Al₂CO (aluminium monoxycarbide) (R3̄m, #166), Sn atom occupying an Al lattice site (next to 6 C), site fraction 1/16 / PET-OMAD-S (machine-learned potential) / energy of substitution 3.16 eV
Co₂CeP₂ (I4/mmm, #139), neutral vacancy on the Ce sublattice, 25-atom supercell / PBEsol+SOC / density of states within about 0.4 eV of the Fermi energy 1.320 states/eV per atom / net spin magnetization integrated over the cell 6.951 μB / largest local spin magnetic moment μ_spin 0.638 μB / maximum absolute m_orb over all atomic sites 0.053 μB